{"compound": "Y2CuAgO4", "space_group": "P-3m1", "system": "2 + 2 superlattice", "method": "PBEsol", "formation energy per atom [eV per atom]": -2.4}